Simulation summary

Calculations on CuAl2-type In2Cu (I4/mcm) (+1.5% shear strain between [001] and [100]) with HISS (remark: without LO-TO splitting) yield a top optical phonon of 174 cm-1.

Calculations on Ti$_{2}$VMoN$_{4}$ (P$\bar{6}$m2, hexagonal) with r2SCAN yield a phonon-limited resistivity at 300 K of 54.9 μΩ cm.

Calculations on AcAg2BS4 (I222) (-3.6% uniaxial strain along [100], other dimensions held) with rMGGAC yield a calculated smallest direct gap of 1.035 eV.

Calculations on VMo2B2 (P4/mbm) with SCAN yield a density of states within about 0.2 eV of the Fermi level of 0.437 states/eV per atom.

Calculations on IrAgCu$_{2}$Al$_{4}$ (P3m1, trigonal) with PBEsol yield a density of states within about 0.2 eV of the Fermi level of 0.233 states/eV per atom, a shear modulus (Hill average) of 50.41 GPa, a Young's modulus (Hill average) of 134.7 GPa, an elastic constant C11 of 219.4 GPa, an elastic constant C12 of 111.2 GPa and an elastic constant C13 of 81.32 GPa.

With PET-OMat-S (machine-learned potential), we obtain for Y$_{2}$Ir$_{2}$Cu (Immm, orthorhombic) (remark: without LO-TO splitting) a top optical phonon of 210 cm-1.

With HSE06, we obtain for ordered Ca$_{2}$SnTe$_{0.5}$Se$_{2.5}$ (C2/m, monoclinic) an energy of mixing from Ca2SnTe3 and Ca2SnSe3 in the P-3m1 structure of 24.28 meV/atom.

With PBEsol, we obtain for Ag$_{3}$AlGa$_{2}$S$_{6}$ (P31m, trigonal) (remark: doubtful) a hole mass (harmonic mean over directions) of 0.546 m_e.